Calculated properties

formula, space group, case, method, result
Fr2NaTl3Cl6, Amm2, -, PBEsol, theoretical band gap 2.86 eV
ZnTl2, I4/mcm, on the lattice of ZnIn2, r2SCAN, frequency of the lowest Γ-point optical mode (negative values denote imaginary frequencies) 35.89 cm^-1